Calculated properties

a single Mg adatom at a B step (with a triangular microfacet) of Ir(111) by RPBE → E_step − E_terrace (adatom at the lower step edge) -0.612 eV
hydroxylated monoclinic HfO2(001), with 7.6 bridging OH per nm², band of the O-H stretch of weakly hydrogen-bonded OH bonded to two Hf (one mode per cell) at the reacting site before the step O-H* + O-HfCl3* → (O)2HfCl2* + HCl (earlier: HfCl4 binds at O-H and loses Cl as HCl; one surface proton had also moved), 1.1 nm² cell by rev-vdW-DF2 (remark: such values missed their lab check in r2SCAN+rVV10) → harm. freq. 3604 cm⁻¹
TiB2 (P6/mmm), Cr diffusion via vacancies, occupying the Ti lattice site, associated with a missing Ti atom by r2SCAN meta-GGA → QTAIM charge of Cr in the ground-state configuration 1.11 e, Cr magnetic moment in the lowest-energy configuration 1.45 μ_B, relaxation volume Ω_rel of the lowest-energy state -4.6 Å3, nearest chromium-boron separation in the lowest-energy state 2.33 angstrom, nearest chromium-titanium separation in the lowest-energy state 3.01 angstrom
amorphous Ga-Zn mixed oxide with a molar Ga-to-Zn ratio of 2:1, O atom (bonded to 2 Ga and 1 Zn; 1.56 Å from the defect) at interstitial H (charge -1; as a hydroxyl; nearest metals Ga at 2.3 Å, Zn at 2.4 Å, Ga at 2.5 Å, Ga at 2.5 Å and Zn at 2.7 Å) by LAK on r2SCAN geometries (remark: such values missed their lab check; a learned potential made the glass; metals trap two of the electrons; includes a lasting rearrangement of the glass; the sign means little, as η is near 1) → ¹⁷O QCC (C_Q) -3.41 MHz
gaseous CuCl(CNMe), name: chloro(methyl isocyanide)copper by binary-encounter-Bethe (BEB) theory on G0W0 levels//ωB97X-D3(BJ) (remark: not checked against measurements) → total electron ionization (EI) cross-section maximum 13.2 Å², electron energy at the ionization cross section maximum 92 eV
adlayer of MeCp on Si-terminated HfSi(210) (axes b < c < a), lateral cell area: 2.14 nm² by optB88-vdW//rev-vdW-DF2 (remark: not checked against measurements) → ΔEf per adsorbate at 3.3 nm^-2 vs. CH4(g) and H2(g), mean 5.23 eV
clean C54-TiSi2(001) slab, C atom (in C2H6Al; bonded to 3 H and Al) of reacted AlHMe2 (split into C2H6Al (on Si and Ti) and H (on Si and Ti)), coverage = 0.64/nm2 by r2SCAN+rVV10 (remark: the thin slab distorts; the surface is metastable, as it has a lower form; other products may be lower) → shortest C–H bond length 1.09 angstrom, longest C–H bond length 1.11 angstrom, C–Al bond length 1.99 angstrom, height z (z = 0 at the top heavy atom of the adsorbate-free surface) 2.8 angstrom
rutile SnO2 (P4_2/mnm), Ag at the Sn position, charge 0, spin 1/2, about C2h symmetry, nucleus: Ag with 6 O at 2.02 to 2.17 Å, part of the defect and with the most spin by PBEsol on HSE06 geometries (remark: transition-metal guests' couplings missed their lab check; the orbital term is left out, and may be large) → axial component b of the ¹⁰⁷Ag hyperfine tensor (A∥ = A_iso + 2b) -22.6 MHz
MoCl4* + B* → MoCl3* + BCl* over Mo(321) at an B precoverage of 16.2 per nm², lateral cell area: 1.11 nm² by r2SCAN+rVV10//rev-vdW-DF2 (remark: the same calculation in rev-vdW-DF2 missed its lab check on clean surfaces' barriers; a pose with a barely broken bond is lower; an adsorbed state may be short-lived; it may split as it lands; the search may have missed a lower arrangement of the layer; only an estimate, as no saddle converged) → ETS − EIS, with the reactants adsorbed separately as the initial state 0.15 eV
alpha-quartz SiO2, S–Zr defect pair (S_O–Zr_Si), charge +3, spin 1/2, about C1 symmetry, nucleus: Si with 3 O at 1.59 Å and 1 S at 2.34 Å, 2.34 Å from the atom with the most spin by HSE06 hybrid DFT (remark: the isotropic part lacks core polarization) → smallest-magnitude principal value of the ²⁹Si hyperfine tensor 19.0 MHz, ²⁹Si hyperfine parameter A2 (principal values ordered by magnitude) 19.5 MHz, ²⁹Si principal hyperfine coupling constant of largest magnitude 21.3 MHz
amorphous In-Ga mixed oxide with a molar In-to-Ga ratio of 3:1, Ga atom (bonded to 4 O; 3.47 Å from the defect) at interstitial H (charge +1; as a hydroxyl; nearest metals In at 2.5 Å, In at 2.7 Å, In at 2.9 Å, In at 3.2 Å and In at 3.3 Å) by HSE06 on r2SCAN geometries (remark: such values missed their lab check; a learned potential made the glass) → ⁷¹Ga QCC (C_Q) -10.2 MHz
amorphous Si2N2O, reaction Si-N + H2S → Si-SH + H-N of one molecule with one Si-N bond, at one 1.69 Å bond picked as typical, with the attacked Si bonded to 3 N and 1 O, and the leaving N to 3 Si at angles of 121° and 139° to the bond by PBE0-D3(BJ) on r2SCAN+rVV10 geometries (remark: not checked against measurements; a learned potential made the glass; other bonds change too) → energy of the unreacted molecule adjacent to the bond vs. the isolated molecule and guest-free glass 2.45 eV